Computed values

When the C_Si–V_Si pair in 4H-SiC (4H polytype, charge -1, Cs symmetry, local vibrational mode: the highest of 3, mostly of atoms other than the defect's C, in a phonon gap) is calculated with r²SCAN (remark: the ground state's spin is unsure), the fraction of the mode's kinetic energy on one C atom 1.68 Å from the defect C (larger fraction of 2 such atoms) is 0.36, the mode KE fraction on a C neighbor at 1.68 Å from the defect C (lower value of 2 such neighbors) is 0.18, the mode KE fraction on one nearby C is 0.06, the fraction of the mode's kinetic energy on one C atom 1.71 Å from the defect C atom is 0.05 and the fractional contribution of the defect's carbon atom to the kinetic energy of the mode is 0.04.
When the reaction Ru(cymene)(chd) → Ru(cymene)* + chd (Ru(cymene)(chd) = (1,3-cyclohexadiene)(p-cymene)ruthenium) on amorphous Al2O3 with 7.2 OH per nm² (1.11 nm² cell) is calculated with HSE06-D3(BJ)//r²SCAN+rVV10 (remark: not checked against measurements; one patch of a glass that a learned potential made; other bonds change too; the adsorbed product is no minimum; the slab has a lower form), the desorption energy of the gaseous by-product is 1.03 eV.